Simulation summary

clean (0001)-oriented α-Al2O3 surface, surface Al atom (bonded to 3 O, and to Cl of the adsorbate; 0.5 Å above the adsorbate-free surface's top heavy atom) beside intact adsorbed BCl3, adsorbed at a surface density of 0.73 × 10¹⁴ per cm² / HSE06 ΔSCF on r2SCAN+rVV10 geometries (remark: its lab check passed, but had no case like this; its calibration, in a metal, may not carry over; at best metastable, as a reacted form is lower; a bond of the surface opens) / Al 2p3/2 core-level binding energy (CLBE, from the surface's pre-adsorption vacuum level, aligned to one measured peak) 79.54 eV
bare AlN(10-10) surface, surface Al atom (bonded to 3 N, and to Cl of the adsorbate; 0.1 Å above the adsorbate-free surface's top heavy atom) beside reacted HCl (split into Cl (on Al) and H (on N)), adsorbed at a surface density of 1.08 × 10¹⁴ per cm² / PBEsol ΔSCF on r2SCAN+rVV10 geometries (remark: its lab check passed, but had no case like this; its calibration, in a metal, may not carry over; other products may be lower) / Al 2p3/2 core-level binding energy (CLBE, from the surface's pre-adsorption vacuum level, aligned to one measured peak) 78.23 eV
bare RuAl(110) surface, surface Al atom (bonded to 6 Ru and Al, and to F of the adsorbate; 0.2 Å above the adsorbate-free surface's top heavy atom; one of 2 alike) beside intact adsorbed WF6, adsorbed at a surface density of 1.00 × 10¹⁴ per cm² / RPBE ΔSCF on r2SCAN+rVV10 geometries (remark: its lab check passed, but had no case like this; partly dissociated, with a bond stretched by over 18%; its calibration, in a metal, may not carry over; at best metastable, as a reacted form is lower) / Al 2p3/2 binding energy (referenced to the Fermi level, calibrated to one measured line) 72.48 eV
bare NiAl(110), surface Al atom (bonded to 6 Ni and 3 Al, and to N of the adsorbate; 0.2 Å above the adsorbate-free surface's top heavy atom) beside intact adsorbed SiH2(NMe2)2, coverage 1.08 per nm² / RPBE ΔSCF on r2SCAN+rVV10 geometries (remark: its lab check passed, but had no case like this; its calibration, in a metal, may not carry over) / Al 2p3/2 binding energy (referenced to the Fermi level, calibrated to one measured line) 72.89 eV